Simulation summary

## Mo3Si [Pm-3n], Cr3Si-type structure, in tension along [111], other stresses relaxed
r2SCAN results
Young's modulus E in the linear elastic regime: 311 GPa

## ZrO2 [Pca21], polar orthorhombic structure, axes b < c < a, in tension along [001], other stresses relaxed
r2SCAN results
Young's modulus E in the linear elastic regime: 328 GPa

## Ge [P6₃/mmc], hexagonal-diamond structure, in tension along [0001], other stresses relaxed
r2SCAN results
Young's modulus E in the linear elastic regime: 173 GPa